Relaxed structures from a DFT study of these cases:
- bis(2,4-dimethylpentadienyl)ruthenium adsorbed on a full inhibitor layer of aniline (bound by aniline → C6H6N* + ½ H2; 5.4 per nm²) on bare Cu(111)
- the reaction Ru(dmpd)2 → Ru(dmpd)* + dmpd* (Ru(dmpd)2 = bis(2,4-dimethylpentadienyl)ruthenium) at a full inhibitor layer of aniline (bound by aniline → C6H6N* + ½ H2; 5.4 per nm²) on bare Cu(111)
- the reaction [C6H6N]* + Ru(dmpd)2 → dmpd* + [C6H6N]Ru(dmpd) (Ru(dmpd)2 = bis(2,4-dimethylpentadienyl)ruthenium) at a full inhibitor layer of aniline (bound by aniline → C6H6N* + ½ H2; 5.4 per nm²) on bare Cu(111)
- the reaction Ru(dmpd)2 → C14H21Ru* + H* (by C-H scission; Ru(dmpd)2 = bis(2,4-dimethylpentadienyl)ruthenium) at a full inhibitor layer of aniline (bound by aniline → C6H6N* + ½ H2; 5.4 per nm²) on bare Cu(111)
- bis(2,4-dimethylpentadienyl)ruthenium adsorbed on a full inhibitor layer of aniline (bound by aniline → C6H6N* + ½ H2; 5.4 per nm²), less one molecule per cell, on bare Cu(111)
- the reaction Ru(dmpd)2 → C14H21Ru* + H* (by C-H scission; Ru(dmpd)2 = bis(2,4-dimethylpentadienyl)ruthenium) at a full inhibitor layer of aniline (bound by aniline → C6H6N* + ½ H2; 5.4 per nm²), less one molecule per cell, on bare Cu(111)
- the reaction Ru(dmpd)2 → Ru(dmpd)* + dmpd* (Ru(dmpd)2 = bis(2,4-dimethylpentadienyl)ruthenium) at a full inhibitor layer of aniline (bound by aniline → C6H6N* + ½ H2; 5.4 per nm²), less one molecule per cell, on bare Cu(111)
- the reaction [C6H6N]* + Ru(dmpd)2 → dmpd* + [C6H6N]Ru(dmpd) (Ru(dmpd)2 = bis(2,4-dimethylpentadienyl)ruthenium) at a full inhibitor layer of aniline (bound by aniline → C6H6N* + ½ H2; 5.4 per nm²), less one molecule per cell, on bare Cu(111)

They can include metastable forms and reference structures, such as a clean host or a free molecule. Learned potentials proposed many of the starting structures, and made any amorphous part.

A slab (C56Cu108H64N7Ru), relaxed in r2SCAN+rVV10 with the first 54 atoms held:
236
Lattice="13.0813 0 0 -6.5407 11.3288 0 0 0 32.5" pbc="T T F"
Cu 2.907 0 6
Cu 7.267 0 6
Cu 11.628 0 6
Cu 0.727 1.259 6
Cu 5.087 1.259 6
Cu 9.448 1.259 6
Cu -1.454 2.518 6
Cu 2.907 2.518 6
Cu 7.267 2.518 6
Cu 0.727 3.776 6
Cu 5.087 3.776 6
Cu 9.448 3.776 6
Cu -1.454 5.035 6
Cu 2.907 5.035 6
Cu 7.267 5.035 6
Cu -3.634 6.294 6
Cu 0.727 6.294 6
Cu 5.087 6.294 6
Cu -1.454 7.553 6
Cu 2.907 7.553 6
Cu 7.267 7.553 6
Cu -3.634 8.811 6
Cu 0.727 8.811 6
Cu 5.087 8.811 6
Cu -5.814 10.07 6
Cu -1.453 10.07 6
Cu 2.907 10.07 6
Cu 1.454 0 8.056
Cu 5.814 0 8.056
Cu 10.174 0 8.056
Cu -0.727 1.259 8.056
Cu 3.634 1.259 8.056
Cu 7.994 1.259 8.056
Cu 1.454 2.518 8.056
Cu 5.814 2.518 8.056
Cu 10.174 2.518 8.056
Cu -0.727 3.776 8.056
Cu 3.634 3.776 8.056
Cu 7.994 3.776 8.056
Cu -2.907 5.035 8.056
Cu 1.454 5.035 8.056
Cu 5.814 5.035 8.056
Cu -0.727 6.294 8.056
Cu 3.634 6.294 8.056
Cu 7.994 6.294 8.056
Cu -2.907 7.553 8.056
Cu 1.454 7.553 8.056
Cu 5.814 7.553 8.056
Cu -5.087 8.811 8.056
Cu -0.727 8.811 8.056
Cu 3.634 8.811 8.056
Cu -2.907 10.07 8.056
Cu 1.454 10.07 8.056
Cu 5.814 10.07 8.056
Cu 6.534 1.208 10.095
Cu 10.892 1.23 10.073
Cu 2.174 1.279 10.135
Cu -0.002 2.475 10.11
Cu 4.346 2.499 10.086
Cu 8.712 2.513 10.064
Cu 6.488 3.748 10.095
Cu 2.174 3.778 10.112
Cu 10.905 3.753 10.071
Cu 4.318 5.001 10.136
Cu 8.73 5.028 10.091
Cu 0.004 5.054 10.092
Cu -2.217 6.279 10.107
Cu 2.186 6.315 10.129
Cu 6.552 6.279 10.087
Cu 4.361 7.537 10.083
Cu 0.026 7.551 10.149
Cu -2.187 8.79 10.08
Cu 2.173 8.799 10.095
Cu -0.033 10.046 10.142
Cu 4.387 10.032 10.079
Cu -4.354 10.055 10.112
Cu -6.523 11.317 10.098
Cu -2.225 11.301 10.127
Cu 2.145 11.325 10.069
Cu -4.358 7.553 10.16
Cu 6.535 8.744 10.163
Cu 7.255 4.939 12.037
Cu 2.931 10.155 11.997
Cu 11.623 0.001 12.09
Cu 5.097 1.214 12.059
Cu 9.45 1.267 12.09
Cu 7.283 2.46 12.06
Cu 11.599 2.488 12.117
Cu 0.671 3.738 12.06
Cu 9.463 3.726 12.098
Cu -1.48 4.986 12.085
Cu 5.111 6.236 12.051
Cu -1.435 7.492 12.063
Cu 7.249 10.011 12.069
Cu 2.814 0.085 12.188
Cu 2.957 2.604 12.169
Cu 5.116 3.734 12.249
Cu 2.809 5.131 12.186
Cu 9.457 6.239 12.246
Cu 0.688 6.298 12.247
Cu 3.009 7.636 12.151
Cu -3.604 8.809 12.181
Cu 0.791 8.816 12.218
Cu 5.146 8.795 12.245
Cu -1.52 10.029 12.163
Cu 0.71 11.319 12.237
Cu 0.668 1.248 12.271
Cu 7.287 7.428 12.294
N 3.96 3.319 13.834
H 7.664 4.167 13.837
N 3.952 8.41 13.806
N -2.604 9.495 13.819
N 0.696 10.133 13.828
N 1.816 0.767 13.856
N 1.794 5.889 13.859
N 8.419 6.787 13.893
H 0.221 3.688 14.089
H 3.467 4.17 14.104
H 2.305 6.723 14.141
H -1.559 6.986 14.092
H 3.489 9.279 14.072
H 7.311 9.591 14.052
H -0.21 9.76 14.11
H -3.037 10.371 14.111
H 5.493 1.083 14.175
H 2.253 1.634 14.163
H 5.203 6.006 14.191
H 9.013 0.778 14.29
H -4.312 7.666 14.269
C 7.94 4.559 14.824
C 1.424 0.088 15.021
C 4.343 2.704 15.037
C 0.543 4.134 15.036
C 1.333 5.289 15.036
C 8.312 5.899 14.974
C -1.698 7.543 15.025
C 4.366 7.828 15.016
C -2.247 8.83 15.005
C -5.635 10.12 15.002
C 1.386 10.398 15.025
C 5.12 1.545 15.094
C 4.981 6.577 15.098
C 8.81 0.147 15.156
H 7.593 2.651 15.723
C 7.892 3.678 15.892
H 6.778 8.429 16.117
H 0.431 8.789 16.09
H -0.497 2.657 16.178
C 0.119 3.548 16.218
H 3.326 4.166 16.237
H -1.022 5.896 16.199
C -1.386 6.913 16.218
C 4.153 8.531 16.209
C 7.139 9.446 16.172
C -2.471 9.458 16.242
H 3.757 9.533 16.156
C 1.095 9.642 16.174
H 6.082 0.096 16.335
C 1.601 0.695 16.274
C 5.473 0.987 16.314
H 2.02 1.691 16.322
C 3.93 3.269 16.254
C 1.671 5.846 16.283
C 5.341 6.045 16.328
C 8.609 6.329 16.277
H 2.271 6.75 16.316
H -2.924 10.441 16.261
C 9.341 0.492 16.393
H 5.833 5.084 16.364
H -4.189 7.361 16.442
H 9.993 1.356 16.467
C 8.206 4.117 17.174
C 1.266 0.032 17.445
C 0.492 4.087 17.446
C 8.559 5.452 17.35
C -1.568 7.566 17.433
C 4.478 7.982 17.438
C -2.12 8.842 17.433
C 1.603 10.009 17.41
C -5.773 10.064 17.408
C 5.059 1.559 17.512
C 4.287 2.712 17.47
C 1.266 5.244 17.464
C 5.073 6.729 17.509
C 2.457 11.104 17.534
H 8.184 3.429 18.011
H 8.804 5.824 18.34
H 4.29 8.56 18.337
H 1.334 9.422 18.282
H 7.062 9.532 18.319
H 1.416 0.537 18.394
H 3.95 3.189 18.385
H 0.174 3.608 18.364
H 1.562 5.693 18.407
H -1.301 7.072 18.359
H -2.295 9.369 18.365
H 9.382 0.077 18.5
H 5.342 1.109 18.455
H 10.479 3.423 18.508
H 5.354 6.293 18.461
H 11.142 1.782 18.878
C 10.777 2.718 19.278
H 7.538 0.799 19.54
H -2.07 5.302 19.718
H 7.026 2.513 19.757
H 11.1 0.33 19.986
C 7.575 1.681 20.171
H -0.401 4.982 20.162
H 7.5 4.178 20.307
C -1.709 3.313 20.435
C -1.44 4.795 20.449
H 8.916 5.185 20.816
C 10.575 0.455 20.924
C 8.37 4.253 20.944
Ru 9.479 2.358 20.996
H 1.17 10.621 21.301
H 3.551 10.873 21.27
H -1.601 5.241 21.432
C 7.578 1.417 21.575
C -1.5 2.604 21.649
C 11.109 1.289 21.947
C 7.394 0.005 22.063
C 8.373 3.727 22.266
H -0.209 11.154 22.252
C 7.889 2.41 22.542
H -1.151 3.195 22.493
H 1.399 11.132 22.986
H 9.722 5.199 23.052
C 11.135 0.835 23.382
C 8.953 4.515 23.41
H 10.317 0.142 23.578
H 12.068 0.301 23.587
H 7.975 2.069 23.571
H 8.172 5.124 23.877
H 11.062 1.671 24.08
H 9.385 3.872 24.178

A slab (C56Cu108H64N7Ru), relaxed in r2SCAN+rVV10 with the first 54 atoms held:
236
Lattice="13.0813 0 0 -6.5407 11.3288 0 0 0 32.5" pbc="T T F"
Cu 2.907 0 6
Cu 7.267 0 6
Cu 11.628 0 6
Cu 0.727 1.259 6
Cu 5.087 1.259 6
Cu 9.448 1.259 6
Cu -1.454 2.518 6
Cu 2.907 2.518 6
Cu 7.267 2.518 6
Cu 0.727 3.776 6
Cu 5.087 3.776 6
Cu 9.448 3.776 6
Cu -1.454 5.035 6
Cu 2.907 5.035 6
Cu 7.267 5.035 6
Cu -3.634 6.294 6
Cu 0.727 6.294 6
Cu 5.087 6.294 6
Cu -1.454 7.553 6
Cu 2.907 7.553 6
Cu 7.267 7.553 6
Cu -3.634 8.811 6
Cu 0.727 8.811 6
Cu 5.087 8.811 6
Cu -5.814 10.07 6
Cu -1.453 10.07 6
Cu 2.907 10.07 6
Cu 1.454 0 8.056
Cu 5.814 0 8.056
Cu 10.174 0 8.056
Cu -0.727 1.259 8.056
Cu 3.634 1.259 8.056
Cu 7.994 1.259 8.056
Cu 1.454 2.518 8.056
Cu 5.814 2.518 8.056
Cu 10.174 2.518 8.056
Cu -0.727 3.776 8.056
Cu 3.634 3.776 8.056
Cu 7.994 3.776 8.056
Cu -2.907 5.035 8.056
Cu 1.454 5.035 8.056
Cu 5.814 5.035 8.056
Cu -0.727 6.294 8.056
Cu 3.634 6.294 8.056
Cu 7.994 6.294 8.056
Cu -2.907 7.553 8.056
Cu 1.454 7.553 8.056
Cu 5.814 7.553 8.056
Cu -5.087 8.811 8.056
Cu -0.727 8.811 8.056
Cu 3.634 8.811 8.056
Cu -2.907 10.07 8.056
Cu 1.454 10.07 8.056
Cu 5.814 10.07 8.056
Cu 10.893 1.232 10.049
Cu 8.692 0.009 10.081
Cu 6.534 1.21 10.094
Cu 2.175 1.28 10.135
Cu -0.01 2.471 10.124
Cu 4.348 2.501 10.087
Cu 8.724 2.508 10.075
Cu 6.49 3.749 10.093
Cu 10.91 3.743 10.082
Cu 2.179 3.78 10.111
Cu 4.321 5.003 10.137
Cu 8.729 5.031 10.086
Cu 0.006 5.057 10.09
Cu -2.22 6.281 10.105
Cu 2.187 6.317 10.132
Cu 6.549 6.282 10.088
Cu 4.361 7.54 10.082
Cu 0.025 7.55 10.147
Cu -2.187 8.791 10.079
Cu 2.172 8.799 10.089
Cu -0.032 10.047 10.138
Cu 4.389 10.046 10.088
Cu -4.353 10.057 10.11
Cu -6.532 11.322 10.11
Cu -2.223 11.302 10.129
Cu -4.359 7.554 10.162
Cu 6.535 8.748 10.162
Cu 7.253 4.943 12.035
Cu 2.913 10.144 11.99
Cu 11.624 0.009 12.13
Cu 5.1 1.218 12.063
Cu 9.461 1.269 12.141
Cu 7.29 2.458 12.057
Cu 0.675 3.744 12.055
Cu 9.454 3.749 12.091
Cu -1.476 4.986 12.08
Cu 5.111 6.241 12.054
Cu -1.437 7.487 12.059
Cu 7.255 10.014 12.068
Cu 2.831 0.077 12.189
Cu 11.603 2.494 12.166
Cu 2.964 2.61 12.167
Cu 2.819 5.136 12.186
Cu 0.692 6.294 12.248
Cu 3.014 7.643 12.151
Cu -3.608 8.806 12.183
Cu 0.787 8.809 12.209
Cu 5.148 8.804 12.236
Cu -1.528 10.027 12.161
Cu 0.703 11.317 12.24
Cu 0.702 1.249 12.27
Cu 5.124 3.735 12.252
Cu 9.451 6.241 12.251
Cu 7.281 7.434 12.293
H 10.916 1.242 13.111
N 3.965 3.312 13.839
N 3.936 8.481 13.8
N -2.605 9.445 13.833
N 0.64 10.104 13.814
N 1.843 0.77 13.86
H 7.564 4.188 13.855
N 1.826 5.911 13.854
N 8.392 6.788 13.894
H 3.465 9.353 14.042
H 0.368 3.638 14.118
H 3.485 4.171 14.104
H 2.317 6.761 14.126
H -1.588 6.918 14.063
H 7.211 9.649 14.09
H -0.272 9.718 14.06
H -3.03 10.319 14.138
H 5.361 0.987 14.197
H 2.299 1.631 14.154
H 5.192 6.099 14.241
H -4.331 7.665 14.267
H 8.797 0.835 14.413
C 7.849 4.581 14.838
C 1.476 0.098 15.035
C 4.361 2.712 15.045
C 1.398 5.307 15.039
C 8.259 5.91 14.978
C -1.719 7.461 15.005
C 4.346 7.933 15.026
C -2.252 8.756 15.006
C -5.645 10.155 15.035
C 1.275 10.358 15.045
C 5.067 1.508 15.113
C 0.665 4.116 15.057
C 4.966 6.686 15.136
C 8.611 0.162 15.248
H 7.434 2.695 15.754
C 7.769 3.712 15.914
H 0.407 8.639 16.004
H -1.05 5.788 16.146
C 1 9.534 16.149
H 3.709 9.656 16.13
H -0.298 2.608 16.221
C 0.273 3.529 16.25
H 3.462 4.258 16.233
C -1.411 6.806 16.186
H 6.751 8.488 16.173
C 4.12 8.659 16.204
C 7.162 9.486 16.216
C 1.747 0.684 16.282
C 5.435 0.97 16.339
H 2.215 1.659 16.317
C 4.022 3.334 16.258
C 1.718 5.896 16.276
C 8.562 6.342 16.279
H 2.277 6.825 16.293
C -2.46 9.365 16.255
H -2.894 10.356 16.291
H 5.987 0.043 16.368
H 5.813 5.222 16.437
C 5.319 6.181 16.379
H -4.21 7.368 16.437
C 9.066 0.492 16.518
H 9.651 1.396 16.656
C 8.087 4.153 17.194
C 8.477 5.479 17.36
C -1.588 7.438 17.413
C 4.44 8.136 17.445
C -2.119 8.722 17.435
C 1.434 9.884 17.418
C -5.655 10.082 17.446
C 1.446 0.025 17.464
C 5.109 1.606 17.531
C 4.397 2.798 17.478
C 0.625 4.104 17.468
C 1.346 5.295 17.467
C 5.04 6.887 17.544
C 2.192 11.036 17.617
H 8.009 3.475 18.036
H 11.129 3.042 18.063
H 8.716 5.864 18.347
H -1.333 6.92 18.331
H 4.239 8.729 18.331
H 1.178 9.243 18.255
H 1.687 0.51 18.405
H 11.722 1.315 18.427
H 4.125 3.325 18.387
H 0.332 3.625 18.396
H 1.629 5.769 18.401
H -2.285 9.236 18.376
H 7.209 9.55 18.365
H 5.414 1.175 18.477
H 5.315 6.471 18.507
H 2.527 11.318 18.608
C 11.129 2.176 18.714
H 9.743 4.199 19.533
C 10.364 2.163 19.875
H -0.193 5.311 19.911
C 9.689 3.392 20.259
H 0.72 0.998 20.411
H 11.141 0.31 20.63
H 0.908 3.321 20.698
C 10.438 1.108 20.861
C -0.334 5.651 20.938
H -1.248 6.245 20.986
H 9.259 5.847 21.068
H 0.497 6.317 21.195
H 9.512 0.742 21.287
C 0.706 0.854 21.493
C 9.192 3.725 21.532
H 7.678 5.221 21.545
C 0.329 3.317 21.619
C 8.752 5.151 21.739
H -6.396 11.276 21.718
H 1.734 0.693 21.83
Ru 11.225 2.881 21.828
C -0.404 4.507 21.912
C 0.119 2.04 22.213
H 8.811 1.84 22.603
C 9.232 2.832 22.659
H 8.915 5.466 22.769
C -1.236 4.581 23.064
H -1.883 5.451 23.119
C -0.732 1.833 23.346
H 12.105 0.795 23.546
H 9.061 3.315 23.616
H -0.889 4.238 24.027
H -0.647 2.433 24.239

A slab (C56Cu108H64N7Ru), relaxed in r2SCAN+rVV10 with the first 54 atoms held:
236
Lattice="13.0813 0 0 -6.5407 11.3288 0 0 0 32.5" pbc="T T F"
Cu 2.907 0 6
Cu 7.267 0 6
Cu 11.628 0 6
Cu 0.727 1.259 6
Cu 5.087 1.259 6
Cu 9.448 1.259 6
Cu -1.454 2.518 6
Cu 2.907 2.518 6
Cu 7.267 2.518 6
Cu 0.727 3.776 6
Cu 5.087 3.776 6
Cu 9.448 3.776 6
Cu -1.454 5.035 6
Cu 2.907 5.035 6
Cu 7.267 5.035 6
Cu -3.634 6.294 6
Cu 0.727 6.294 6
Cu 5.087 6.294 6
Cu -1.454 7.553 6
Cu 2.907 7.553 6
Cu 7.267 7.553 6
Cu -3.634 8.811 6
Cu 0.727 8.811 6
Cu 5.087 8.811 6
Cu -5.814 10.07 6
Cu -1.453 10.07 6
Cu 2.907 10.07 6
Cu 1.454 0 8.056
Cu 5.814 0 8.056
Cu 10.174 0 8.056
Cu -0.727 1.259 8.056
Cu 3.634 1.259 8.056
Cu 7.994 1.259 8.056
Cu 1.454 2.518 8.056
Cu 5.814 2.518 8.056
Cu 10.174 2.518 8.056
Cu -0.727 3.776 8.056
Cu 3.634 3.776 8.056
Cu 7.994 3.776 8.056
Cu -2.907 5.035 8.056
Cu 1.454 5.035 8.056
Cu 5.814 5.035 8.056
Cu -0.727 6.294 8.056
Cu 3.634 6.294 8.056
Cu 7.994 6.294 8.056
Cu -2.907 7.553 8.056
Cu 1.454 7.553 8.056
Cu 5.814 7.553 8.056
Cu -5.087 8.811 8.056
Cu -0.727 8.811 8.056
Cu 3.634 8.811 8.056
Cu -2.907 10.07 8.056
Cu 1.454 10.07 8.056
Cu 5.814 10.07 8.056
Cu 8.691 0.018 10.088
Cu 6.531 1.207 10.093
Cu 10.891 1.231 10.07
Cu 2.175 1.282 10.136
Cu -0.019 2.472 10.133
Cu 4.347 2.501 10.087
Cu 8.712 2.515 10.06
Cu 2.179 3.78 10.109
Cu 6.488 3.752 10.091
Cu 10.908 3.754 10.064
Cu 4.321 5.003 10.138
Cu 8.741 5.016 10.108
Cu 0.008 5.054 10.089
Cu -2.218 6.282 10.105
Cu 2.187 6.316 10.131
Cu 6.552 6.282 10.085
Cu 4.36 7.539 10.084
Cu 0.027 7.55 10.147
Cu -2.188 8.791 10.078
Cu 2.172 8.8 10.091
Cu -0.033 10.046 10.138
Cu 4.384 10.033 10.074
Cu -4.353 10.057 10.113
Cu -6.52 11.319 10.097
Cu -2.225 11.302 10.128
Cu -4.359 7.554 10.158
Cu 6.534 8.746 10.166
Cu 7.262 2.458 12.046
Cu 7.254 4.941 12.032
Cu 2.929 10.16 11.992
Cu 5.093 1.214 12.062
Cu 9.452 1.268 12.142
Cu 0.679 3.74 12.057
Cu 9.463 3.73 12.139
Cu -1.468 5.005 12.069
Cu 5.113 6.239 12.054
Cu -1.434 7.497 12.059
Cu 7.259 10.008 12.072
Cu 5.097 11.312 12.073
Cu 2.817 0.081 12.19
Cu 11.605 2.494 12.169
Cu 2.96 2.605 12.167
Cu 2.818 5.136 12.186
Cu 9.453 6.239 12.247
Cu 3.014 7.643 12.151
Cu -3.604 8.806 12.181
Cu 0.794 8.812 12.209
Cu 5.148 8.796 12.246
Cu -1.525 10.032 12.161
Cu 0.705 11.317 12.242
Cu 0.672 1.244 12.275
Cu 5.112 3.741 12.254
Cu 0.693 6.297 12.25
Cu 7.282 7.433 12.294
H 10.172 2.496 13.117
N 3.952 3.307 13.839
H 7.56 4.197 13.838
N 3.94 8.452 13.809
N -2.605 9.461 13.827
N 0.657 10.102 13.815
N 1.821 0.773 13.86
N 1.819 5.904 13.858
N 8.398 6.794 13.891
H 0.338 3.646 14.12
H 3.469 4.165 14.107
H 2.317 6.75 14.13
H -1.58 6.937 14.064
H 3.465 9.321 14.054
H 7.212 9.642 14.088
H -0.255 9.721 14.07
H -3.033 10.335 14.132
H 5.371 0.996 14.19
H 2.27 1.638 14.155
H 5.204 6.072 14.241
H -4.329 7.671 14.268
H 8.874 0.799 14.379
C 7.863 4.579 14.821
C 1.462 0.097 15.035
C 4.354 2.707 15.044
C 1.385 5.303 15.043
C 8.273 5.908 14.97
C -1.712 7.483 15.004
C 4.356 7.901 15.032
C -2.249 8.776 15.003
C -5.647 10.148 15.034
C 1.305 10.356 15.038
C 5.074 1.512 15.107
C 0.64 4.119 15.059
C 4.979 6.656 15.138
C 8.672 0.142 15.223
H 7.469 2.68 15.718
C 7.801 3.697 15.887
H 0.404 8.67 16.024
H 3.719 9.62 16.141
H -0.34 2.62 16.221
H 3.443 4.242 16.238
H -1.042 5.814 16.151
C -1.404 6.832 16.188
H 6.765 8.472 16.17
C 4.131 8.625 16.212
C -2.459 9.389 16.249
C 7.168 9.474 16.214
C 1.018 9.553 16.154
C 1.728 0.683 16.283
C 5.454 0.976 16.33
H 2.187 1.662 16.319
C 4.012 3.323 16.259
C 0.241 3.535 16.251
C 1.71 5.887 16.281
C 8.587 6.327 16.272
H 2.277 6.811 16.3
H -2.896 10.378 16.282
H 6.018 0.056 16.355
H 5.834 5.192 16.433
C 5.338 6.149 16.379
H -4.188 7.352 16.438
C 9.137 0.48 16.488
H 9.744 1.371 16.61
C 8.136 4.124 17.167
C 8.52 5.45 17.344
C -1.583 7.467 17.412
C -2.117 8.75 17.431
C 1.464 9.91 17.416
C -5.655 10.07 17.444
C 1.435 0.019 17.464
C 5.125 1.606 17.524
C 4.398 2.789 17.476
C 0.598 4.105 17.471
C 1.331 5.288 17.471
C 5.061 6.852 17.546
C 4.456 8.1 17.451
C 2.247 11.048 17.599
H 8.072 3.434 18.001
H 11.03 3.126 18.12
H 8.772 5.825 18.332
H -1.33 6.953 18.332
H 4.257 8.691 18.339
H 1.197 9.285 18.262
H 1.673 0.503 18.405
H 11.755 1.438 18.43
H 4.124 3.311 18.388
H 0.298 3.63 18.397
H 1.615 5.759 18.407
H -2.286 9.266 18.37
H 7.215 9.535 18.363
H 5.44 1.177 18.469
H 5.34 6.436 18.507
H 9.132 0.007 18.585
C 11.103 2.245 18.746
H 9.571 4.13 19.648
C 10.365 2.142 19.922
H -0.383 5.401 19.882
H 0.83 1.188 20.354
C 9.609 3.306 20.355
H 11.299 0.335 20.603
H 0.858 3.51 20.639
C 10.549 1.074 20.878
C -0.531 5.743 20.907
H -1.487 6.266 20.966
H 0.252 6.472 21.141
H 9.016 5.703 21.225
H 9.669 0.634 21.328
C 0.848 1.036 21.434
C 0.308 3.467 21.577
H 0.349 0.095 21.664
H 1.892 0.938 21.748
C 9.138 3.577 21.653
H 7.516 4.949 21.772
Ru 11.244 2.887 21.852
C -0.495 4.606 21.892
C 8.601 4.96 21.908
C 0.204 2.179 22.174
H 8.955 1.649 22.702
C 9.293 2.672 22.76
H 8.794 5.271 22.934
C -1.292 4.628 23.07
H -1.994 5.454 23.144
C -0.596 1.916 23.331
H 12.317 0.864 23.538
H 9.123 3.123 23.733
H -0.891 4.312 24.022
H -0.524 2.522 24.221
